Simulation summary

According to LDA, a neutral Al antisite on the As site (next to 3 Al and 1 In) in ordered In0.4Al0.6P0.4As0.6 (Cm) (30-atom host supercell) has an average outward displacement of the defect's nearest neighbors of 0.065 Å and a largest displacement magnitude among host-lattice atoms of 0.090 Å.
According to r2SCAN, the neutral Ti vacancy in WTi (Pm-3m) (32-atom host supercell) has an average outward displacement of the defect's nearest neighbors of -0.299 Å and a largest displacement magnitude among host-lattice atoms of 0.299 Å.
At the LDA level, a neutral Al-on-Ga antisite in GaAl3O6 (R3) (40-atom cell) shows an average outward displacement of the defect's nearest neighbors of -0.050 Å and a largest displacement magnitude among host-lattice atoms of 0.062 Å.
According to PBE, the neutral Cd vacancy in ordered Mg0.25Cd0.5Zn0.125Hg0.125Te (Imm2) (32-atom host supercell) has an average outward displacement of the defect's nearest neighbors of -0.171 Å and a largest displacement magnitude among host-lattice atoms of 0.284 Å.
According to PBE, a neutral Si antisite on the C site (site 3 of 4) in ordered Ge1.25Si0.75C (Pm) (24-atom host supercell) has an average outward displacement of the defect's nearest neighbors of 0.239 Å and a largest displacement magnitude among host-lattice atoms of 0.343 Å.
According to PBE, the neutral Si vacancy in CaF2-type NiSi2 (24-atom host supercell) has an average outward displacement of the defect's nearest neighbors of 0.046 Å and a largest displacement magnitude among host-lattice atoms of 0.059 Å.
At the PBE level, the neutral O vacancy (next to 1 Al and 3 Mg) in AlInMgO4 (R3m) (28-atom host supercell) shows an average outward displacement of the defect's nearest neighbors of -0.013 Å and a largest displacement magnitude among host-lattice atoms of 0.071 Å.
According to PBEsol, a neutral Ge antisite on the Sn site (4-fold site) in ordered Sn0.5Ge0.25Si0.25O2 (I-4) (24-atom host supercell) has an average outward displacement of the defect's nearest neighbors of -0.160 Å and a largest displacement magnitude among host-lattice atoms of 0.228 Å.
According to PBEsol, a neutral Cr antisite on the Fe site in FeCrB4 (P-6m2) (24-atom host supercell) has an average outward displacement of the defect's nearest neighbors of 0.008 Å and a largest displacement magnitude among host-lattice atoms of 0.018 Å.
According to r2SCAN, a neutral Pd-on-Ga antisite (9-fold site) in PdGa5 (I4/mcm) (48-atom cell) has an average outward displacement of the defect's nearest neighbors of -0.069 Å and a largest displacement magnitude among host-lattice atoms of 0.205 Å.
According to PBE+D3(BJ), a neutral Te antisite on the Sn site in SnZrTe4 (P2/m) (24-atom host supercell) has an average outward displacement of the defect's nearest neighbors of 0.005 Å and a largest displacement magnitude among host-lattice atoms of 0.046 Å.
According to r2SCAN, the neutral Ge vacancy (site 2 of 7) in Ge7Si5 (P3m1) (48-atom host supercell) has an average outward displacement of the defect's nearest neighbors of -0.135 Å and a largest displacement magnitude among host-lattice atoms of 0.277 Å.
According to PBE, a neutral Ti antisite on the Hf site in TiZrHfN3 (P3m1) (24-atom host supercell) has an average outward displacement of the defect's nearest neighbors of -0.017 Å and a largest displacement magnitude among host-lattice atoms of 0.063 Å.
At the PBE level, the neutral C vacancy (next to 4 Hf and 2 Ti) in ordered Hf1.75Ti0.25CN (Pmm2) (32-atom host supercell) shows an average outward displacement of the defect's nearest neighbors of 0.106 Å and a largest displacement magnitude among host-lattice atoms of 0.171 Å.
At the PBEsol level, a neutral Sn-on-Ge antisite in Sn2GeSi5 (R3m) (32-atom cell) shows an average outward displacement of the defect's nearest neighbors of 0.113 Å and a largest displacement magnitude among host-lattice atoms of 0.113 Å.
According to PBEsol, the neutral Ru vacancy in Al3CoRu2 (Cmmm) (24-atom host supercell) has an average outward displacement of the defect's nearest neighbors of -0.012 Å and a largest displacement magnitude among host-lattice atoms of 0.040 Å.
According to PBEsol, a neutral Ga antisite on the Ru site in Ga2RhRu (Fm-3m) (32-atom host supercell) has an average outward displacement of the defect's nearest neighbors of 0.095 Å and a largest displacement magnitude among host-lattice atoms of 0.095 Å.
According to PBE+D3(BJ), a neutral S antisite on the W site in WVS4 (P-6m2) (24-atom host supercell) has an average outward displacement of the defect's nearest neighbors of 0.024 Å and a largest displacement magnitude among host-lattice atoms of 0.059 Å.
According to PBEsol, the neutral Ga vacancy in ordered In0.5Ga0.5P0.5As0.5 (I2_12_12_1) (32-atom host supercell) has an average outward displacement of the defect's nearest neighbors of -0.242 Å and a largest displacement magnitude among host-lattice atoms of 0.393 Å.
According to PBEsol, the neutral Si vacancy (site 5 of 8) in ordered Ge0.2Si0.8 (R3m) (30-atom host supercell) has an average outward displacement of the defect's nearest neighbors of -0.341 Å and a largest displacement magnitude among host-lattice atoms of 0.616 Å.
According to PBEsol, a neutral Cs antisite on the Rb site in SnRbCsI6 (F-43m) (36-atom host supercell) has an average outward displacement of the defect's nearest neighbors of 0.021 Å and a largest displacement magnitude among host-lattice atoms of 0.021 Å.
At the PBE level, the neutral N vacancy (site 4 of 8) in ordered Ge2.5Sn0.5N4 (Pm) (28-atom host supercell) shows an average outward displacement of the defect's nearest neighbors of -0.066 Å and a largest displacement magnitude among host-lattice atoms of 0.084 Å.
According to PBE, the neutral C vacancy (next to 3 Si and 1 Ti) in TiSiC2 (P6_3mc) (32-atom host supercell) has an average outward displacement of the defect's nearest neighbors of -0.040 Å and a largest displacement magnitude among host-lattice atoms of 0.288 Å.
At the PBE level, a neutral Al vacancy in AlSb (P3m1) (under +1% of biaxial strain in the (0001) plane, 36-atom cell) shows an average outward displacement of the defect's nearest neighbors of -0.152 Å and a largest displacement magnitude among host-lattice atoms of 0.348 Å.
At the LDA level, the neutral Ag vacancy in InAgTi2 (P4mm) (32-atom host supercell) shows an average outward displacement of the defect's nearest neighbors of -0.037 Å and a largest displacement magnitude among host-lattice atoms of 0.111 Å.
According to r2SCAN, a neutral Zn-on-Ge antisite (site 2 of 2) in MgZnGe4O10 (Amm2) (48-atom cell) has an average outward displacement of the defect's nearest neighbors of 0.115 Å and a largest displacement magnitude among host-lattice atoms of 0.309 Å.
According to PBEsol, a neutral Ge vacancy (site 7 of 9) in SnGe9 (R3m) (30-atom cell) has an average outward displacement of the defect's nearest neighbors of -0.400 Å and a largest displacement magnitude among host-lattice atoms of 0.429 Å.
According to PBEsol, the neutral O vacancy in ilmenite-type NbLiO3 (40-atom host supercell) has an average outward displacement of the defect's nearest neighbors of 0.116 Å and a largest displacement magnitude among host-lattice atoms of 0.274 Å.
According to PBEsol, the neutral Al vacancy in B2 AlCo (32-atom host supercell) has an average outward displacement of the defect's nearest neighbors of -0.014 Å and a largest displacement magnitude among host-lattice atoms of 0.038 Å.
At the PBE+D3(BJ) level, a neutral S antisite on the Se site (site 1 of 2) in ordered PtS0.5SeTe0.5 (P3m1) (24-atom host supercell) shows an average outward displacement of the defect's nearest neighbors of -0.029 Å and a largest displacement magnitude among host-lattice atoms of 0.081 Å.
According to PBE+D3(BJ), a neutral Zr vacancy in ZrSeTe (P3m1) (27-atom cell) has an average outward displacement of the defect's nearest neighbors of -0.061 Å and a largest displacement magnitude among host-lattice atoms of 0.093 Å.
At the PBE level, a neutral Nb vacancy in BaSrNb2O6 (P4/mmm) (30-atom cell) shows an average outward displacement of the defect's nearest neighbors of 0.211 Å and a largest displacement magnitude among host-lattice atoms of 0.443 Å.